At the DFT-HSE06 level, the point defect Ir_Ga in wurtzite GaN (in its lowest form at each charge) (remark: a doubtful electronic state; it may have changed its form; not checked against measurements) shows an E_form(ε_biax = -2%) − E_form(ε_biax = 0), (001) plane, q = +1, E_F = E_V of 232 meV.